We ran MACE-MPA-0 (machine-learned potential) on In$_4$Al$_2$B$_2$Sb$_5$As$_3$ (space group Imm2, orthorhombic) (remark: doubtful: the cell and its end members may not have kept one structure) and found that its ΔE$_{mix}$ vs. Amm2 In$_2$AlBAs$_4$ and Amm2 In$_2$AlBSb$_4$ is 46.57 meV atom⁻¹.